Calculated properties

Within DFT-r2SCAN, the (100) facet of cubic BaNbO3 (remark: on the BaO side of (100), next to Ba and O) is found to have an energy of H2's fragments side by side in r2SCAN of 0.22 eV and a transition-state energy for splitting H2 in r2SCAN of 0.23 eV.
NpRu2Zn (P4/mmm) was studied in DFT-r2SCAN, where its volume equals 15.9 Å³ per atom.
Within DFT-r2SCAN, HfMoN2 (Pnma) is found to have an energy of formation of -1.28 eV per atom.
The (001) facet of F2O2Sr2 (C2/m) was studied in DFT-r2SCAN, where its ionization potential equals 4.90 eV.
As3Sr2Zn2 (C2/m) was studied in DD-RSH-CAM with spin-orbit coupling, where its calculated excess of the least direct gap over the band gap by DD-RSH-CAM equals 0.07 eV.
Within GW (G0W0 from r2SCAN), Br5Cs3Zn (I4/mcm) (start: r²SCAN) is found to have a calculated band gap of 6.63 eV.
Ni2Pd (I4_1/amd) was studied in DFT-r2SCAN, where its largest atomic moment equals 0.95 μB, its magnetisation equals 0.64 T, its size of the spin polarisation at Fermi level equals 78 % and its lead of parallel spins over the best other order equals 44 meV per magnetic atom.
Within vdW-DF3-opt2, ordered GaSe0.5S0.5 (P-3m1) is found to have a calculated band gap of 1.02 eV.
Within r2SCANh, CoGa7In8Sb16 (I-42m) is found to have a density of 5.64 g/cm³ and an energy above competing phases of 49 meV/atom.
Within HSE06 with spin-orbit coupling, Bi2Cs3Tl (Ibam) is found to have a calculated band gap of 0.09 eV.
C2InZr4 (Cmcm) was studied in DFT-r2SCAN, where its density equals 6.86 g/cm³, its energy above competing phases equals 90 meV/atom, its cohesive energy equals 6.48 eV/atom and its states at Fermi level equals 0.45 per eV per atom.
Au2S4SnSr (I222) was studied in DFT-HSE06, where its net moment equals 0.00 μB per atom.
The (10-11) facet of Cu5LaSn (P6_3/mmc) was studied in DFT-r2SCAN, where its surface energy equals 1.31 J/m².
Within DFT-r2SCAN, a neutral Pd vacancy (V_Pd) in Al2La2Pd3 (Cmcm) is found to have a change of the net moment by a vacancy of 0.00 μB.
Within r2SCAN+U, with HSE06's ε∞, B2GeNiO6 (R-3) is found to have a static permittivity of 8.1.
AgCuIn2Sn2S8 (Imm2) was studied in r2SCAN+rVV10, where its energy of formation equals -0.58 eV per atom.
ordered Hf0.5Ti0.5O2 (P2_12_12) was studied in DFT-HSE06, where its calculated least direct gap equals 4.34 eV and its calculated band gap with spin-orbit coupling equals 4.34 eV. When Hf0.5Ti0.5O2 (orthorhombic, Pbcn) is measured, the optical gap is 3.42 eV (film, as deposited, indirect allowed transition, XPS Hf:Ti 0.48:0.52, optical absorption).
Within DFT-r2SCAN, the (0001) facet of Ag3Au3Li (P6_3/m) is found to have a surface energy of 0.87 J/m².
A neutral In vacancy (V_In) in AgBaIn3 (I4mm) was studied in DFT-r2SCAN, where its change of the net moment by a vacancy equals 0.00 μB.
CaN6Ti4 (C2/m) was studied in DFT-r2SCAN, where its bulk modulus equals 175 GPa.
Within the study of doping limits (r2SCAN, against HSE06's band edges), Al8C7Zr (R-3m) is found to have a n-type doping limit below the conduction-band bottom of -1.50 eV and a p-type doping limit above the valence-band top of 0.13 eV.
Within DFT-PBEsol, Cr3NTa3 (Fd-3m) is found to have a density of 13.01 g/cm³, an energy above competing phases of -10 meV/atom and a states at Fermi level of 1.06 per eV per atom.
A Sb-for-Se substitution (Sb_Se) in ordered AgGaSe1.5S0.5 (C2) was studied in the study of a defect (r2SCAN, against HSE06's band edges), where its defect's formation energy in mid-gap, under the growth that favours it equals 1.09 eV.
CuNi2Y2 (Immm) was studied in DFT-PBEsol, where its bulk modulus equals 104 GPa.